## PtPd2Au (P4/mmm), +1% biaxial strain in the (001) plane
PET-OMat-S (machine-learned potential) results
V/N: 16.0 Å³/atom

## rhombohedral Lu$_{2}$S$_{3}$ (R$\bar{3}$m), (0001) in-plane biaxial strain of -1%
MS1 results
hole effective mass m$_{h}$* harmonically averaged over directions: 0.811 m_0

## BaSrY2O5 (P1)
PBEsol results
calculated energy band gap: 3.16 eV

## rhombohedral Mo$_{3}$PtS$_{4}$Te$_{4}$ (R3m)
MACE-MPA-0 (machine-learned potential) results
formation energy from the elements: -0.47 eV/atom

## tetragonal MgTaPt$_{6}$ (P4/mmm)
SevenNet-0 (machine-learned potential) results
V/N: 15.8 Å³/atom

## monoclinic ordered Ba$_{2}$Sn$_{0.5}$Ge$_{0.5}$Bi$_{2}$ (Cm), (010) in-plane biaxial strain of +2.4%
PET-OMat-S (machine-learned potential) results
E(ε) − E(0): 6.081 meV atom⁻¹
average in-plane stress (tensile positive): 1.002 GPa

## trigonal Cd$_{2}$Zn$_{4}$Se$_{3}$Te$_{3}$ (P3m1)
PBEsol results
elastic stiffness c44: 17.82 GPa
Poisson's ratio from the Hill-averaged bulk and shear moduli: 0.328
longitudinal wave velocity of the polycrystalline aggregate: 3.734 km s⁻¹
polycrystalline transverse sound velocity: 1.891 km s⁻¹
Debye temperature from elastic constants: 210.2 K

## ScZrN2 (P4/mmm)
PBEsol results
formation energy from the elements: -2.08 eV/atom

## tetragonal YGa$_{2}$ (I4$_{1}$/amd)
LDA results
calculated energy band gap: 0.00 eV
expt.: YGa2 (C32, P6/mmm): band gap 0 eV (a metal, no gap)

## tetragonal Cs$_{2}$FeBrF$_{6}$ (I4/mmm), uniaxial [110] strain of -2.4%
HSE12 results
largest atomic spin magnetic moment: 4.361 μB

## M-Nb2O5 (I4/mmm), +2% uniaxial strain along [110]
r2SCAN+SOC results
conduction-band effective mass: 0.60 m_0
expt.: Nb2O5 (α): electron mass 4 m_e (oxygen-deficient, n-type, Seebeck effect)

## MnCN2 (P63/mmc), on the lattice of CoCN2
r2SCAN results
elastic stiffness c44: -48.92 GPa
largest atomic spin magnetic moment: 3.855 μB

## tetragonal AuGaS$_{2}$ (I$\bar{4}$2d)
LDA results
formation energy from the elements: -0.45 eV/atom

## tetragonal Hf$_{2}$Co$_{2}$Pt (P4/mbm)
PBEsol results
elastic stiffness c13: 177.1 GPa
elastic stiffness c33: 206.6 GPa
elastic stiffness c44: 84.26 GPa
largest atomic spin magnetic moment: 0.319 μB
Poisson's ratio from the Hill-averaged bulk and shear moduli: 0.371
longitudinal wave velocity of the polycrystalline aggregate: 4.254 km s⁻¹

## Ti2ZrMoTe8 (P2/m)
HSEsol results
largest atomic spin magnetic moment: 2.208 μB

## PdPt3Sn8 (Pm-3m)
TM results
remark: doubtful
index of refraction at 589 nm: 2.852
index of refraction at 193 nm: 0.931

## cubic SnHg$_{3}$S$_{4}$ (P$\bar{4}$3m)
HSE06 results
formation energy from the elements: -0.19 eV/atom

## NaInAs (P-1)
PET-OMAD-S (machine-learned potential) results
lowest ω$_{opt}$(Γ) (< 0 if imaginary): 71.44 1/cm

## Mg5Mn2Se3Te4 (R3m)
PET-OMat-S+D3(BJ) (machine-learned potential) results
modulus of rigidity (Hill average): 11.23 GPa
Young's modulus (Voigt–Reuss–Hill average): 30.97 GPa
elastic stiffness c11: 61.18 GPa
elastic stiffness c12: 34.71 GPa
elastic stiffness c13: 30.99 GPa
elastic stiffness c33: 65.76 GPa

## orthorhombic RuIr (Pmma)
BEEF-vdW results
formation energy from the elements: -0.05 eV/atom

## MoCo (R-3m)
PET-OMat-S (machine-learned potential) results
remark: not the ground state
formation energy from the elements: 0.26 eV/atom

## monoclinic ordered TiNiSi$_{0.5}$Ge$_{0.5}$ (P2$_{1}$/m)
HSE06 results
V/N: 13.2 Å³/atom

## trigonal CsMoTeO$_{6}$ (P312)
MACE-MPA-0 (machine-learned potential) results
V/N: 19.4 Å³/atom

## tetragonal Mn$_{2}$Fe$_{3}$Co$_{5}$ (P4/mmm)
PBEsol results
DOS within ~0.2 eV of E$_{F}$: 1.381 states/eV per atom
modulus of rigidity (Hill average): 147.3 GPa
Young's modulus (Voigt–Reuss–Hill average): 358.0 GPa
elastic stiffness c11: 473.2 GPa
elastic stiffness c12: 17.58 GPa
elastic stiffness c13: 139.5 GPa

## Sc2O (P63mc)
r2SCAN results
D$_{calc}$: 3.740 g/cm^3
average nearest-neighbour interatomic distance: 2.236 Å
cell parameter a: 3.223 Å
c lattice constant: 10.45 Å
average distance from the O site to its 6 nearest neighbors: 2.237 Å

## monoclinic Au$_{2}$Cu$_{3}$ (C2/m)
RPA@r2SCAN results
formation energy from the elements: -0.07 eV/atom

## tetragonal ZnIn$_{2}$Se$_{4}$ (P$\bar{4}$2m)
PET-OMat-S (machine-learned potential) results
modulus of rigidity (Hill average): 18.17 GPa
Young's modulus (Voigt–Reuss–Hill average): 46.28 GPa
elastic stiffness c11: 48.75 GPa
elastic stiffness c12: 26.43 GPa
elastic stiffness c13: 27.31 GPa
elastic stiffness c33: 47.07 GPa

## delta-TiH2 (Fm-3m), +2% uniaxial strain along [110]
LAK results
DOS within ~0.2 eV of E$_{F}$: 0.348 states/eV per atom
E(ε) − E(0): -4.477 meV atom⁻¹
uniaxial tensile stress (negative in compression): -1.354 GPa

## orthorhombic CsTlCu$_{2}$Br$_{4}$ (I222)
r2SCAN results
formation energy from the elements: -1.01 eV/atom

## orthorhombic C$_{2}$H$_{6}$Cl$_{5}$TaTe (Cmc2$_{1}$), under +5.4% shear between [010] and [001]
rVV10 results
calculated energy band gap: 1.65 eV

## Ba2Ca2AsBiS (I4mm)
HSE06 results
V/N: 34.3 Å³/atom

## hexagonal ordered Hg$_{0.5}$Zn$_{0.5}$S (P6$_{3}$mc), fixed HgZnSe$_{2}$ cell
PBEsol results
remark: without LO-TO splitting
highest phonon wavenumber at q = 0 (without LO–TO splitting): 267 1/cm